When an O atom (neighbours Ga at 1.86 Å (which has 4 O), Ga at 1.89 Å (6 O), In at 2.17 Å (6 O)) in In-Ga-O in the amorphous phase (In:Ga at. ratio 2:1) (defect-free, quenched sample 8) is calculated with r²SCAN ΔSCF (remark: not checked against measurements; a learned potential made the glass), the O 1s core-level binding energy shift relative to the O average in the defect-free film is 0.25 eV. We ran PBEsol ΔSCF on r²SCAN+rVV10 geometries on an O atom (in C5H9O2; bonded to C, and to Si of the surface; accepting an H bond from O) of reacted acetylacetone (enol) (turned into C5H9O2 (with H from the slab, on Si)) on α-cristobalite SiO2(101) surface carrying 4.9 Si-H per nm² (coverage 0.61 per nm²) (remark: not checked against measurements; other products may be lower) and found that its O 1s binding energy shift relative to O bonded to C in gas-phase acetylacetone is 0.29 eV. When a Mg–W defect pair (Mg_{Hf}–W_{Hf}) in monoclinic HfO2 (charge 0, atom: O with 1 W at 1.82 Å, 1 Hf at 2.16 Å and 1 Mg at 2.38 Å, 1.8 Å from the defect) is calculated with HSE06 ΔSCF on r²SCAN geometries (remark: such values missed their lab check), the oxygen 1s core-electron binding energy minus its value at the same site in the defect-free lattice is 0.69 eV and the O 1s core-level binding energy shift relative to the average over O sites in the perfect crystal is 0.43 eV. When a La–P defect pair (La_{Hf}–P_{Si}) in tetragonal HfSiO4 (space group I4_1/amd) (charge -2, atom: O with 1 P at 1.57 Å, 1 Hf at 2.22 Å and 1 La at 2.34 Å, 1.5 Å from the defect) is calculated with HSE06 ΔSCF on r²SCAN geometries (remark: such values missed their lab check), the ΔEB(O 1s) relative to the perfect crystal is -0.57 eV. When an O atom (bonded to 3 Al at 1.71 to 1.86 Å; 5.0 Å from the defect's centre; 5.1 Å into the amorphous Al2O3 from the interface at the Ga face (0001) of Al0.25Ga0.75N) at an O vacancy (charge 0; 3.6 Å into the amorphous Al2O3 from the interface at the Ga face (0001) of Al0.25Ga0.75N) in a stack of Al2O3 on Al0.25Ga0.75N(0001) is calculated with r²SCAN ΔSCF on HSE06 geometries (remark: atoms' shifts narrowly missed their lab check; one small model of the interface; the glass has partly ordered), the EB − ⟨EB⟩ for O 1s (average taken inside the amorphous Al2O3 without the defect) is -0.47 eV. When an O atom (in C4H10AlO2; bonded to C and Al; one of 2 alike) of the adsorbed product of the step O-AlMe(OiPr)* + H2O2 → O-Al(OMe)(OiPr)* + H2O (earlier: AlMe2(OiPr) monomer binds at O-H and loses Me as CH4) on α-Al2O3 (0001) (hydroxylated, bridging OH: 15.3 nm⁻²) (coverage 0.73 per nm²) is calculated with HSE06 ΔSCF on r²SCAN+rVV10 geometries (remark: not checked against measurements; the product may have lower forms), the ΔEB(O 1s) relative to gas-phase Al(CH3)2(OiPr) (O bonded to C and Al) is -1.79 eV. When an O atom (bonded to 2 Ga at 1.85 to 1.86 Å and 1 In at 2.20 Å; 2.5 Å from the defect's centre; 2.4 Å into the amorphous InGaZnO4 from the interface) at an O vacancy with 2 N in place of 2 O beside it (charge +2; 1.1 Å into the amorphous InGaZnO4 from the interface) in a stack of amorphous SiO2 on amorphous InGaZnO4 is calculated with HSE06 ΔSCF (remark: atoms' shifts narrowly missed their lab check; one small model of the interface; includes a wider rearrangement of the stack; an unsure alignment), the EB − ⟨EB⟩ for O 1s (average taken inside the amorphous InGaZnO4 without the defect) is 0.89 eV. We ran HSE06 ΔSCF on r²SCAN+rVV10 geometries on a surface O atom (bonded to O and 5 La; 3.5 Å below the adsorbate-free surface's top heavy atom) beside reacted ClF3 (split into ClF2 (on La) and F (on La)) on hydroxylated (0001) surface of hexagonal La2O3 with 10.0 OH groups per nm² (coverage 0.83 per nm²) (remark: its lab check passed, but had no case like this; one of several forms of this termination; the surface is metastable, as it has a lower form; the substrate's O line converged slowly; other products may be lower; a little less sure, as it converged slowly) and found that its O 1s core-level shift with respect to the substrate line is 3.15 eV. We ran r²SCAN ΔSCF on an O atom (bonded to 1 Al at 1.76 Å and 2 Mo at 2.06 to 2.10 Å; 3.6 Å from the defect's centre; 1.9 Å into the amorphous Al2O3 from the electrode's outer plane) at interstitial C (in the electrode's outer plane) in a stack of Mo(110)/a-Al2O3/Mo(110) (+6.2 O/nm²) (remark: atoms' shifts narrowly missed their lab check; one small model of the interface; the stack has a lower, rebuilt form; includes a wider rearrangement of the stack) and found that its O 1s binding energy shift with respect to the same atom without the defect is -0.67 eV. We ran LAK ΔSCF on r²SCAN geometries on an O atom (neighbours Ga at 1.84 Å (which has 4 O), In at 2.17 Å (5 O), In at 2.45 Å (5 O), In at 2.47 Å (6 O); 2.49 Å from the defect) at an O vacancy holding two H (charge 0; as two H on metals; the missing O was bonded to 1 In and 2 Ga; nearest metals Ga at 1.8 Å, In at 2.2 Å, Ga at 2.4 Å, Ga at 3.4 Å and Ga at 3.8 Å) in amorphous indium gallium zinc oxide with an atomic ratio of In:Ga:Zn = 2:3:1 (remark: not checked against measurements; a learned potential made the glass) and found that its O 1s core-level binding energy shift relative to the O average in the defect-free film is -0.40 eV. We ran r²SCAN ΔSCF on an O atom (bonded to 1 Al at 1.82 Å and 2 Hf at 2.06 to 2.10 Å; bonded to the added Al; 1.8 Å into the monoclinic HfO2(001) from the electrode's outer plane) at Al on Ti's site (in the electrode's outer plane) in a stack of m-HfO2(001) between two Ti3AlC(001) contacts (remark: atoms' shifts narrowly missed their lab check; one small model of the interface; the stack's own moments are left out) and found that its O 1s binding energy shift with respect to the same atom without the defect is 0.07 eV. When an O atom (neighbours Ga at 1.83 Å (which has 4 O), Zn at 1.95 Å (4 O), Ga at 1.96 Å (3 O); 2.96 Å from the defect) at an O vacancy with one H 2.0 Å away (charge -1; as H on metal; the missing O was bonded to 1 In and 2 Ga; the metals nearest to the vacant site are Ga at 1.5 Å, In at 1.6 Å, Ga at 2.3 Å, Ga at 3.3 Å and Zn at 3.6 Å) in amorphous In-Ga-Zn oxide (In:Ga:Zn = 1:4:1) is calculated with HSE06 ΔSCF on r²SCAN geometries (remark: not checked against measurements; a learned potential made the glass; metals trap two of the electrons, and in HSE06 such forms are almost never as stable as charge +1; without the cell's charged background, about 0.2 eV higher per unit of positive charge), the O 1s core-level binding energy shift relative to the O average in the defect-free film is 0.26 eV. When an O atom (bonded to 3 Al at 1.75 to 1.84 Å; 2.8 Å from the defect's centre; 3.6 Å into the amorphous Al2O3 from the electrode's outer plane) at interstitial O (2.0 Å into the amorphous Al2O3 from the electrode's outer plane) in a stack of TaN(001)/a-Al2O3/TaN(001) MIM structure with 4.8 added oxygen atoms per nm² is calculated with r²SCAN ΔSCF (remark: atoms' shifts narrowly missed their lab check; one small model of the interface; the stack has a lower, rebuilt form; includes a wider rearrangement of the stack; atoms move off their sites; the shift's zero is unsure by a few tenths of an eV), the shift in the oxygen 1s core-electron binding energy from its mean between 3 and 5.5 Å from the metal in defect-free amorphous Al2O3 is -0.93 eV. We ran PBEsol ΔSCF on HSE06 geometries on an O atom (bonded to 3 Al at 1.73 to 1.86 Å; 2.7 Å from the defect's centre; 4.4 Å into the amorphous Al2O3 from the interface) at an O vacancy with added H (charge +3; 2.6 Å into the amorphous Al2O3 from the interface) in a stack of bilayer of a-Al2O3 on top of a-InGaZn4O7 (remark: atoms' shifts narrowly missed their lab check; one small model of the interface; includes a wider rearrangement of the stack; atoms move off their sites; the passivant doesn't stay bonded at the defect) and found that its O 1s binding energy shift with respect to the same atom without the defect is 1.41 eV, its initial-state component of the O 1s CLS vs. the same atom in the defect-free cell is 1.53 eV and its O 1s chemical shift due to final-state effects, relative to the same atom in the defect-free system is -0.12 eV. When Pd at the Ti position (Pd_{Ti}) in tetragonal SrTiO3 (charge 0, atom: O with 1 Ti at 1.94 Å, 1 Pd at 1.98 Å and 4 Sr at 2.65 to 2.86 Å, 2.0 Å from the defect) is calculated with r²SCAN ΔSCF (remark: such values missed their lab check), the oxygen 1s core-electron binding energy minus its value at the same site in the defect-free lattice is 0.28 eV, the O 1s core-level binding energy shift relative to the average over O sites in the perfect crystal is 0.27 eV, the initial-state O 1s binding-energy shift with respect to the corresponding site in the pristine crystal is 0.48 eV and the final-state contribution to the O 1s core-level shift relative to the same site in the perfect crystal is -0.20 eV. When a hydroxyl's O at interstitial H (charge -1; with two electrons trapped on metals) in In-Zn-O in the amorphous phase (In:Zn at. ratio 2:1) is calculated with LAK ΔSCF on r²SCAN geometries (remark: a learned potential made the glass; without the cell's charged background, about 0.2 eV higher per unit of positive charge; most sites may ionize in a larger cell; some sites aren't minima in HSE06; most sites include a lasting rearrangement of the glass; most sites are probably less stable than at charge +1), the average O 1s binding energy of the 3 sites bonded to 1 In and 1 Zn minus the average for O in the defect-free film is 0.99 eV and the average O 1s binding energy of the 9 sites bonded to 1 In and 2 Zn minus the average for O in the defect-free film is 1.32 eV.